Computed values

Within r2SCAN ΔSCF, a Ga atom (with a share of the trapped electrons; neighbours O at 1.89, 1.91 and 1.92 Å; nearest metal Ga at 2.55 Å; 1.58 Å from the defect) at an O vacancy holding one H (charge -1; as H on metal; the missing O was bonded to 3 Ga; nearest metals Ga at 1.6 Å, Ga at 1.7 Å, Ga at 2.2 Å, Zn at 3.3 Å and Ga at 3.5 Å) in amorphous gallium zinc oxide with an atomic Ga:Zn ratio of 2:1 (remark: not checked against measurements; a learned potential made the glass; metals trap two of the electrons; without the cell's charged background, about 0.2 eV higher per unit of positive charge) is found to have a Ga 2p core-level binding energy shift relative to the Ga average in the defect-free film of -0.43 eV.